{"formula": "NbO2(ClO2)", "sg": "P2_1, no. 4", "xc": "r2SCAN+rVV10", "frequency of the most intense infrared-active mode [cm-1]": 564, "IR intensity of the strongest mode [km/mol per formula unit]": 2190, "total IR intensity per unit volume [km/mol per Å³]": 118.48, "IR intensity ratio I_max/ΣI [%]": 22, "frequency of the highest optical mode at q = 0 neglecting LO–TO splitting [cm-1]": 929}
{"formula": "Mg2ScO2N", "sg": "I4/mmm, no. 139", "xc": "r²SCAN", "effective electron mass mn* in the direction of lowest mass [mₑ]": 0.20, "conduction-band density of states effective mass [mₑ]": 1.03, "CB to CB+1 separation ΔE at the CBM k-point [eV]": 3.36, "minimum energy separation to the next conduction band for states near the CBM [eV]": 2.02, "absolute CBM offset between spin channels [eV]": 0.00, "hole effective mass in the lightest direction [mₑ]": 0.25}
{"formula": "SrThN2", "sg": "R-3m, no. 166", "xc": "r2SCAN with spin-orbit coupling", "signed inversion gap at the r2SCAN level (positive if normal, negative if inverted) [eV]": 0.92}
{"formula": "Hg2SCN", "sg": "C2/m", "xc": "r2SCAN+D4", "volume [Å3/atom]": 21.6}